Calculated properties

Task: estimate the r2SCAN result for Sc₂HfIr₃Ge₃ in Amm2, no. 38.
Answer: L* 73, CIELAB a* (+ red, − green) 5, b* 2 and C* (CIELAB color) 6

Q: What does r2SCAN give for La₂Ag₃In in Fmmm, no. 69?
A: The L* is 82, the CIELAB a* (+ red, − green) is 0.00, the b* is 12 and the C* (CIELAB color) is 12.

Task: estimate the r2SCAN result for CaSn3 in P4mm.
Answer: L* 92, CIELAB a* (+ red, − green) -1, b* 3 and C* (CIELAB color) 3

Q: What does r2SCAN give for CsRu₂O₈ in R3̄m, no. 166?
A: The L* is 48, the CIELAB a* (+ red, − green) is 1, the b* is -9 and the C* (CIELAB color) is 9.

Task: estimate the r2SCAN result for CaMgRh in P-62m.
Answer: L* 80, CIELAB a* (+ red, − green) 4, b* -1 and C* (CIELAB color) 4

Task: estimate the r2SCAN result for RbPtGe2 in Cmcm.
Answer: L* 73, CIELAB a* (+ red, − green) -5, b* 8 and C* (CIELAB color) 10

Q: What does r2SCAN give for La₃Rh₂Au₄ in C2/m, no. 12?
A: The L* is 77, the CIELAB a* (+ red, − green) is -2, the b* is 7 and the C* (CIELAB color) is 7.

Q: What does r2SCAN give for Y₂MgAl₂ in Cmmm, no. 65?
A: The L* is 80, the CIELAB a* (+ red, − green) is 3, the b* is 10 and the C* (CIELAB color) is 10.

Task: estimate the r2SCAN result for Zr3Fe2Co in P4/mmm.
Answer: L* 77, CIELAB a* (+ red, − green) -1, b* 3 and C* (CIELAB color) 3

Task: estimate the r2SCAN result for Sr2NiZn6Ga in R-3m.
Answer: L* 80, CIELAB a* (+ red, − green) -1, b* 0.00 and C* (CIELAB color) 1

Q: What does r2SCAN give for Ba2Pt4GeAs3 in P-4m2?
A: The L* is 73, the CIELAB a* (+ red, − green) is 0.00, the b* is 11 and the C* (CIELAB color) is 11.

Q: What does r2SCAN give for Ti₃MoIr₂ in Cmmm, no. 65?
A: The L* is 83, the CIELAB a* (+ red, − green) is -2, the b* is 5 and the C* (CIELAB color) is 5.

Q: What does r2SCAN give for Mg₆GaBi in Amm2, no. 38?
A: The L* is 92, the CIELAB a* (+ red, − green) is -1, the b* is 0.00 and the C* (CIELAB color) is 1.

Task: estimate the r2SCAN result for Sr2AgZn3 in Fmmm.
Answer: L* 85, CIELAB a* (+ red, − green) 1, b* -2 and C* (CIELAB color) 2

Q: What does r2SCAN give for Pd₅InSe in P4/mmm, no. 123?
A: The L* is 81, the CIELAB a* (+ red, − green) is 3, the b* is 2 and the C* (CIELAB color) is 3.

Q: What does r2SCAN give for SrPd2As2 in I4/mmm?
A: The L* is 74, the CIELAB a* (+ red, − green) is 6, the b* is 1 and the C* (CIELAB color) is 6.

Q: What does r2SCAN give for TaPd₅Cu₂ in I4/mmm, no. 139?
A: The L* is 82, the CIELAB a* (+ red, − green) is -1, the b* is 1 and the C* (CIELAB color) is 1.

Q: What does r2SCAN give for Y₂Pt₄AgGe₃ in P4̄m2, no. 115?
A: The L* is 70, the CIELAB a* (+ red, − green) is 6, the b* is 0.00 and the C* (CIELAB color) is 6.

Q: What does r2SCAN give for Ti₅Rh₄Ir in P4/mmm, no. 123?
A: The L* is 76, the CIELAB a* (+ red, − green) is 3, the b* is -1 and the C* (CIELAB color) is 3.

Task: estimate the r2SCAN result for Y₂ZnC in P6₃/mmc, no. 194.
Answer: L* 74, CIELAB a* (+ red, − green) -6, b* 1 and C* (CIELAB color) 6

Task: estimate the r2SCAN result for LaMg₄Zn in P6̄2m, no. 189.
Answer: L* 86, CIELAB a* (+ red, − green) -2, b* 4 and C* (CIELAB color) 4

Q: What does r2SCAN give for Ti4CP2 in Pbam?
A: The L* is 70, the CIELAB a* (+ red, − green) is 0.00, the b* is 2 and the C* (CIELAB color) is 2.

Task: estimate the r2SCAN result for PtCu₃Au in C2/c, no. 15.
Answer: L* 82, CIELAB a* (+ red, − green) 1, b* 5 and C* (CIELAB color) 5

Task: estimate the r2SCAN result for YMgPd₂In₄ in Amm2, no. 38.
Answer: L* 80, CIELAB a* (+ red, − green) 0.00, b* 0.00 and C* (CIELAB color) 0.00

Q: What does r2SCAN give for CaCo₂ZnGe₂ in P3̄m1, no. 164?
A: The L* is 76, the CIELAB a* (+ red, − green) is 0.00, the b* is 10 and the C* (CIELAB color) is 10.

Q: What does r2SCAN give for Co2IrPt in R-3m?
A: The L* is 86, the CIELAB a* (+ red, − green) is 0.00, the b* is 2 and the C* (CIELAB color) is 2.

Q: What does r2SCAN give for ordered BaMg₀.₈Zn₀.₂ in P4/mmm, no. 123?
A: The L* is 79, the CIELAB a* (+ red, − green) is -5, the b* is 2 and the C* (CIELAB color) is 6.

Q: What does r2SCAN give for Nb₃CSb in Cmcm, no. 63?
A: The L* is 77, the CIELAB a* (+ red, − green) is -1, the b* is 1 and the C* (CIELAB color) is 1.

Q: What does r2SCAN give for Ag₅Zn₂ in C2/c, no. 15?
A: The L* is 96, the CIELAB a* (+ red, − green) is -1, the b* is 7 and the C* (CIELAB color) is 7.

Q: What does r2SCAN give for Y4Mg3Rh2 in P2/m?
A: The L* is 80, the CIELAB a* (+ red, − green) is 0.00, the b* is 6 and the C* (CIELAB color) is 6.

Task: estimate the r2SCAN result for Ni2Cu5Zn5 in C2/m.
Answer: L* 86, CIELAB a* (+ red, − green) -2, b* 9 and C* (CIELAB color) 9

Q: What does r2SCAN give for MgTa₂Pd₉ in P4/mmm, no. 123?
A: The L* is 83, the CIELAB a* (+ red, − green) is -4, the b* is 2 and the C* (CIELAB color) is 4.